Computed values

Task: estimate the DFT (r2SCAN) result for Zn6PdNi (P4/mmm).
Answer: states at the Fermi level 0.31 per eV per atom

Q: What does DFT (r2SCAN) give for Zn3Ca4Ge (R-3m)?
A: The states at the Fermi level is 0.65 per eV per atom.

Q: What does DFT (r2SCAN) give for Pb2AgK (Cmcm)?
A: The states at the Fermi level is 0.24 per eV per atom.

Q: What does DFT (r2SCAN) give for Au3Ag2Sr3 (Cmcm)?
A: The states at the Fermi level is 0.28 per eV per atom.

Q: What does r²SCAN+rVV10 give for Sc4SbTe3 (I4/mmm)?
A: The states at the Fermi level is 0.58 per eV per atom.

Q: What does DFT (r2SCAN) give for Ca2AgIn3 (Pmm2)?
A: The states at the Fermi level is 0.36 per eV per atom.

Task: estimate the DFT (r2SCAN) result for AgCu3Sc4 (P4/mmm).
Answer: states at the Fermi level 0.64 per eV per atom

Task: estimate the r²SCAN+rVV10 result for VAsTe4 (C2/m).
Answer: states at the Fermi level 0.31 per eV per atom

Task: estimate the DFT (r2SCAN) result for AuPd3 (Pmmn).
Answer: states at the Fermi level 1.13 per eV per atom

Q: What does DFT (r2SCAN) give for Cu2Hf4O (Fd-3m)?
A: The states at the Fermi level is 0.59 per eV per atom.

Task: estimate the DFT (r2SCAN) result for La2InAl (Imm2).
Answer: states at the Fermi level 0.42 per eV per atom

Q: What does DFT (r2SCAN) give for Al5PtIrSr (Imm2)?
A: The states at the Fermi level is 0.39 per eV per atom.

Task: estimate the DFT (r2SCAN) result for Nb4C2PS (P-6m2).
Answer: states at the Fermi level 0.37 per eV per atom

Q: What does DFT (r2SCAN) give for Li3Pd3Zn2 (R3m)?
A: The states at the Fermi level is 0.33 per eV per atom.

Q: What does DFT (r2SCAN) give for PdRhRuTa (Pmmm)?
A: The states at the Fermi level is 0.64 per eV per atom.

Task: estimate the DFT (r2SCAN) result for CuPtTi (I4mm).
Answer: states at the Fermi level 0.48 per eV per atom

Q: What does DFT (r2SCAN) give for Au4Lu (I4/m)?
A: The states at the Fermi level is 0.27 per eV per atom.

Task: estimate the DFT (r2SCAN) result for Ba4Ni3CoS8 (Amm2).
Answer: states at the Fermi level 0.31 per eV per atom

Task: estimate the DFT (r2SCAN) result for GaMgLa (Pnma).
Answer: states at the Fermi level 0.24 per eV per atom

Task: estimate the DFT (r2SCAN) result for BaNiSi3 (I4mm).
Answer: states at the Fermi level 0.36 per eV per atom

Q: What does r²SCAN+rVV10 give for NbSiTe (P4/nmm)?
A: The states at the Fermi level is 0.43 per eV per atom.

Task: estimate the DFT (r2SCAN) result for Au5Zn (Cmmm).
Answer: states at the Fermi level 0.30 per eV per atom

Q: What does DFT (r2SCAN) give for Hf3Cu (P4/mmm)?
A: The states at the Fermi level is 0.69 per eV per atom.

Task: estimate the DFT (r2SCAN) result for AlAu12Cu3 (P4/mmm).
Answer: states at the Fermi level 0.31 per eV per atom

Q: What does DFT (r2SCAN) give for Pd6ThY (P4/mmm)?
A: The states at the Fermi level is 0.15 per eV per atom.

Task: estimate the DFT (r2SCAN) result for Zr2Ru5Si3 (Cmc21).
Answer: states at the Fermi level 0.62 per eV per atom

Q: What does DFT (r2SCAN) give for Ag2Pt3Ni (P-3m1)?
A: The states at the Fermi level is 0.56 per eV per atom.

Q: What does DFT (r2SCAN) give for Ba4CaAl5Sn (P-6m2)?
A: The states at the Fermi level is 0.22 per eV per atom.

Q: What does DFT (r2SCAN) give for Cr4MoTi (F-43m)?
A: The states at the Fermi level is 0.96 per eV per atom.

Task: estimate the DFT (r2SCAN) result for SnHgLi6 (R-3m).
Answer: states at the Fermi level 0.32 per eV per atom

Q: What does DFT (r2SCAN) give for HfNi2Pt (P4/mmm)?
A: The states at the Fermi level is 0.18 per eV per atom.

Task: estimate the DFT (r2SCAN) result for AlZn2Ru (Immm).
Answer: states at the Fermi level 0.15 per eV per atom